According to PBEsol ΔSCF on r²SCAN+rVV10 geometries, a surface Hf atom (bonded to 6 O, and to O of the adsorbate; 1.1 Å below the adsorbate-free surface's top heavy atom) beside intact adsorbed acetylacetone (enol) on (001)-oriented monoclinic HfO₂ after surface hydroxylation (7.6 × 10¹⁴ OH/cm² in bridging sites) (coverage 0.95 × 10¹⁴ cm⁻²) (remark: its lab check passed, but had no case like this; its calibration, in a metal, may not carry over; at best metastable, as a reacted form is lower; less sure for a transition metal in a compound) has a Hf 4f7/2 BE (vs. E_vac of the adsorbate-free surface, one-point calibration to experiment) of 21.02 eV.